DFT results

## zinc-blende aluminum nitride, substitutional chromium impurity at the aluminum site, 1 in every 27 substituted
N12 results
calculated gap between the highest occupied and lowest unoccupied levels: 0.000 eV

## SnGeSi$_{6}$ (space group Pmm2), neutral tin-site vacancy, periodic cell with 32 atoms
DFT-HSE06 results
remark: doubtful: the moment doesn't fit the electron count, so bands are partly filled on this k-mesh
calculated gap between the highest occupied and lowest unoccupied levels: 0.000 eV
total spin magnetic moment of the cell: 0.750 μ_B
maximum site-projected spin moment: 0.096 μ_B

## tetragonal palladium monoxide
DFT-PBEsol results
calculated gap between the highest occupied and lowest unoccupied levels: 0.000 eV

## InBN$_{2}$ (space group I-42d), substitutional carbon impurity at the nitrogen site, 1 in every 16 substituted
M08-SO results
calculated gap between the highest occupied and lowest unoccupied levels: 4.079 eV
total spin magnetic moment of the cell: 1 μ_B
maximum site-projected spin moment: 0.350 μ_B

## Y$_{2}$V$_{2}$O$_{7}$ (space group C2/m), substitutional nitrogen impurity at the oxygen site (site 3 of 3), 1 in every 21 substituted
r2SCAN0 results
calculated gap between the highest occupied and lowest unoccupied levels: 2.416 eV
total spin magnetic moment of the cell: 5 μ_B
maximum site-projected spin moment: 1.017 μ_B

## La$_{2}$Se$_{2}$HF (space group P-6m2), neutral lanthanum-site vacancy (next to 3 F), periodic cell with 24 atoms
M06-SX results
calculated gap between the highest occupied and lowest unoccupied levels: 0.000 eV

## ScIn$_{2}$Ga$_{3}$N$_{6}$ (space group P3m1), substitutional lead impurity at the gallium site (site 2 of 3), 16.7% Pb-doped
DSH results
calculated gap between the highest occupied and lowest unoccupied levels: 0.000 eV

## wurtzstannite Cu$_{2}$MnGeSe$_{4}$
vdW-DF-C09 results
calculated gap between the highest occupied and lowest unoccupied levels: 0.046 eV

## MgCd$_{2}$Hg$_{2}$Te$_{5}$ (space group Cm), substitutional antimony impurity at the cadmium site (site 2 of 2), 1 in every 6 substituted
DFT-HSE06 results
calculated gap between the highest occupied and lowest unoccupied levels: 0.000 eV

## theta-aluminium oxide, substitutional rhenium impurity at the aluminum site (4-fold site), 6.25% Re-doped
DFT-r2SCAN results
calculated gap between the highest occupied and lowest unoccupied levels: 1.865 eV

## epsilon-indium sulphide, substitutional rhenium impurity at the indium site, 1 in every 12 substituted
DFT-HSE06 results
calculated gap between the highest occupied and lowest unoccupied levels: 0.213 eV

## In$_{3}$NP$_{2}$ (space group I-4m2)
DFT (LDA) results
calculated gap between the highest occupied and lowest unoccupied levels: 0.000 eV

## Ga$_{16}$BiSe$_{15}$ (space group P3m1)
HSE06+D3(BJ) results
calculated gap between the highest occupied and lowest unoccupied levels: 0.000 eV

## KGeTaS$_{5}$ (space group P-1), substitutional molybdenum impurity at the tantalum site, 1 in every 6 substituted
DD-r2SCANH results
calculated gap between the highest occupied and lowest unoccupied levels: 1.338 eV
total spin magnetic moment of the cell: 1 μ_B
maximum site-projected spin moment: 0.742 μ_B

## Sn$_{3}$Ge$_{2}$Si$_{3}$ (space group Pmm2), neutral copper interstitial, periodic cell with 32 atoms
MS1 results
calculated gap between the highest occupied and lowest unoccupied levels: 0.000 eV

## TiPdSi (space group Pnma)
GAM results
calculated gap between the highest occupied and lowest unoccupied levels: 0.000 eV